Calculated properties

Formula; Case; Method; Remark; Result
amorphous Al₂O₃ with 7.2 OH per 100 Å² of surface; "reaction Mo(CO)6 → Mo(CO)5* + CO at a full inhibitor layer of ethanol (bound by EtOH + OH* → C2H5O* + H2O; 5.4 per nm²), less one molecule per cell,, 1.11 nm² supercell"; rev-vdW-DF2//r2SCAN+rVV10; "not checked against measurements; an unconfirmed saddle; one patch of a glass that a learned potential made; the slab has a lower form"; "transition-state energy relative to the separated reactants 2.56 eV; energy barrier with respect to the adsorbed state 3.22 eV"
amorphous WO₃, OH coverage 4.1 nm⁻² (native WOx model); reaction RuCpEt(CO)2 → Ru(C5H5)(CO)2* + Et* (RuCpEt(CO)2 = dicarbonyl(cyclopentadienyl)(ethyl)ruthenium), 1.46 nm² supercell; ωB97M-V//r2SCAN+rVV10; "r2SCAN+rVV10 missed its lab check on barriers; from a constrained structure, not a true saddle; one patch of a glass that a learned potential made"; transition-state energy relative to the separated reactants 0.20 eV
amorphous SiO2 with 4.1 OH per nm²; "reaction Ru(tmm)(CO)3 → Ru(tmm)(CO)2* + CO (Ru(tmm)(CO)3 = tricarbonyl(trimethylenemethane)ruthenium) at a full inhibitor layer of (3-aminopropyl)triethoxysilane (bound by APTES + H* → SiC7H18NO2* + C2H6O; 1.4 per nm²), less one molecule per cell,, 1.45 nm² cell"; optB88-vdW//r2SCAN+rVV10; "not checked against measurements; one patch of a glass that a learned potential made; the slab has a lower form"; "transition-state energy relative to the separated reactants 0.74 eV; energy barrier with respect to the adsorbed state 1.73 eV; inhibitor-induced shift in transition-state energy (inhibited minus uninhibited surface, each at its best site) 0.04 eV; ΔE_rxn (separated reactants → adsorbed products) 0.48 eV; reaction energy including product desorption, relative to the separated reactants 0.90 eV"
Cu₂O(100) surface bearing 5.6 bridging OH groups per nm², representing the native oxide of copper; "reaction HfCl4 → HfCl3* + Cl* at a full inhibitor layer of butanethiol (bound by BuSH + OH* → C4H9S* + H2O; 5.6 per nm²), 1.43 nm² supercell"; r2SCAN+rVV10; "not checked against measurements; from a constrained structure, not a true saddle"; "transition-state energy relative to the separated reactants 3.22 eV; energy barrier with respect to the adsorbed state 3.55 eV; inhibitor-induced shift in transition-state energy (inhibited minus uninhibited surface, each at its best site) 4.45 eV"
clean (100) surface of TiN; "reaction [C2H3O2]* + TiCl4 → Cl* + [C2H3O2]TiCl3* at a full inhibitor layer of acetic acid (bound by AcOH → C2H3O2* + ½ H2; 5.6 per nm²), 1.78 nm² supercell"; r2SCAN+rVV10; "not checked against measurements; an unconfirmed saddle"; transition-state energy relative to the separated reactants -0.27 eV
clean W(110); "reaction [S]* + Ru(EtCp)2 → EtCp* + [S]Ru(EtCp)* (Ru(EtCp)2 = bis(ethylcyclopentadienyl)ruthenium) at a full inhibitor layer of butanethiol (bound by BuSH → C4H9* + S* + ½ H2; 2.7 per nm²), 1.48 nm² supercell"; optB88-vdW//r2SCAN+rVV10; "not checked against measurements; an unconfirmed saddle"; "transition-state energy relative to the separated reactants 1.78 eV; energy barrier with respect to the adsorbed state 2.90 eV"
SiOₓ glass (x = 1.5, simulated as Si₄₄O₆₆); reaction Si-O + H2O → Si-OH + H-O of one molecule with one Si-O bond, lowest-lying among such bonds considered; r2SCAN on r2SCAN+rVV10 geometries; "barely checked against measurements; the glass is a bond-switching model; probably about 0.2 eV too low, to judge by coupled cluster on molecules"; transition-state energy relative to the gas-phase molecule and pristine glass 0.62 eV
β-phase Si₃N₄(0001) covered by 6.0 OH and 6.0 NH per nm²; "reaction O-H* + Ru(EtCp)2 → O-Ru(EtCp)* + EtCpH (Ru(EtCp)2 = bis(ethylcyclopentadienyl)ruthenium) at a full inhibitor layer of (dimethylamino)trimethylsilane (bound by SiMe3(NMe2) + H* → SiC3H9* + C2H7N; 2.0 per nm²), less one molecule per cell,, 1.50 nm² supercell"; r2SCAN+rVV10; "not checked against measurements; from a constrained structure, not a true saddle; the slab has a lower form"; "transition-state energy relative to the separated reactants 0.23 eV; energy barrier with respect to the adsorbed state 1.35 eV; inhibitor-induced shift in transition-state energy (inhibited minus uninhibited surface, each at its best site) -0.62 eV"
amorphous Zr2Al2O7; reaction Al-O + NH3 → Al-NH2 + H-O of one molecule with one Al-O bond, at one 1.96 Å bond picked as typical, with the attacked Al bonded to 5 O, and the leaving O to 1 Al and 2 Zr at angles of 102° and 139° to the bond; r2SCAN+rVV10; "barely checked against measurements; a learned potential made the glass; other bonds change too; probably about 0.2 eV too low, to judge by coupled cluster on molecules; the search is unsure in glasses with a metal; the attacked bond doesn't fully break"; "transition-state energy relative to the gas-phase molecule and pristine glass 2.40 eV; activation energy relative to the molecule's lowest-energy state next to the bond 1.27 eV"
clean Pt(111); "reaction Hf(NMe2)4 → Hf(NMe2)3* + NMe2* (Hf(NMe2)4 = tetrakis(dimethylamido)hafnium) at a full inhibitor layer of 3-hexyne (bound by hexyne → C6H9* + ½ H2; 3.0 per nm²), less one molecule per cell,, 1.67 nm² supercell"; optB88-vdW//r2SCAN+rVV10; "not checked against measurements; an unconfirmed saddle"; "transition-state energy relative to the separated reactants 0.58 eV; energy barrier with respect to the adsorbed state 1.82 eV; inhibitor-induced shift in transition-state energy (inhibited minus uninhibited surface, each at its best site) 3.25 eV"
amorphous SiBCN (hydrogen content 8 at.%, cell composition Si₂₈B₂₄N₅₄C₈H₁₀); reaction B-N + HF → B-F + H-N of one molecule with one B-N bond, attack at B with 3 N nearest neighbors, breaking a typical 1.46 Å bond to N, which has 1 B and 2 Si neighbors and bond angles of 81° and 83° with that bond; PBE0-D3(BJ) on r2SCAN+rVV10 geometries; "barely checked against measurements; the glass is a bond-switching model; this glass's gap and easiest reactions may be those of defects; probably about 0.2 eV too low, to judge by coupled cluster on molecules; the highest of 2 saddles; a higher saddle may lie on the way"; transition-state energy relative to the gas-phase molecule and pristine glass 0.93 eV
vitreous ZrO₂; reaction Zr-O + H2 → Zr-H + H-O of one molecule with one Zr-O bond, bond selected as typical, Zr–O distance 2.12 Å, first shell of 7 O for the attacked Zr and 3 Zr for the leaving O, Zr–O–Zr angles involving the bond 107°, 108°; r2SCAN+rVV10; "barely checked against measurements; a learned potential made the glass; other bonds change too; probably about 0.2 eV too low, to judge by coupled cluster on molecules; the search is unsure in glasses with a metal; the attacked bond doesn't fully break"; "transition-state energy relative to the gas-phase molecule and pristine glass 2.30 eV; activation energy relative to the molecule's lowest-energy state next to the bond 1.07 eV"
OH-terminated wz-CoO(0001), 5.7 bridge-bonded OH per nm², a model for cobalt's native oxide; reaction O-H* + Hf(OiPr)4 → O-Hf(OiPr)3* + iPrOH (Hf(OiPr)4 = tetraisopropoxohafnium), 1.40 nm² supercell; rev-vdW-DF2//r2SCAN+rVV10; "r2SCAN+rVV10 missed its lab check on barriers; this method nearly closes the oxide's gap"; transition-state energy relative to the separated reactants -1.97 eV
amorphous hydrogenated silicon carbonitride (a-SiCN:H) containing 39 at.% hydrogen (Si₃₆N₂₂C₂₈H₅₄ model); reaction Si-CH3 + HBr → Si-Br + CH4 of one molecule with one Si-CH3 bond, averaged over 3 representative bonds; r2SCAN on r2SCAN+rVV10 geometries; "barely checked against measurements; the glass is a bond-switching model; probably about 0.2 eV too low, to judge by coupled cluster on molecules; at some sites a higher saddle may lie on the way"; "transition-state energy relative to the gas-phase molecule and pristine glass 1.32 eV; activation energy relative to the molecule's lowest-energy state next to the bond 1.19 eV"
clean Ru(0001); "reaction HfCp(OMe)3 → C8H13HfO3* + H* (by C-H scission; HfCp(OMe)3 = (cyclopentadienyl)trimethoxohafnium) at a full inhibitor layer of acetic acid (bound by AcOH → C2H3O2* + ½ H2; 7.6 per nm²), less one molecule per cell,, 1.57 nm² supercell"; optB88-vdW//r2SCAN+rVV10; not checked against measurements; "transition-state energy relative to the separated reactants 0.82 eV; energy barrier with respect to the adsorbed state 1.79 eV; inhibitor-induced shift in transition-state energy (inhibited minus uninhibited surface, each at its best site) 2.64 eV; ΔE_rxn (separated reactants → adsorbed products) 0.63 eV"
fluorine-doped silicate glass (SiOF) with 7 at% F (Si₃₆F₈O₆₈ supercell); reaction Si-O + H2 → Si-H + H-O of one molecule with one Si-O bond, averaged over 3 representative bonds; rev-vdW-DF2 on r2SCAN+rVV10 geometries; "barely checked against measurements; the glass is a bond-switching model; probably about 0.2 eV too low, to judge by coupled cluster on molecules; at some sites a higher saddle may lie on the way"; "transition-state energy relative to the gas-phase molecule and pristine glass 2.57 eV; activation energy relative to the molecule's lowest-energy state next to the bond 2.72 eV"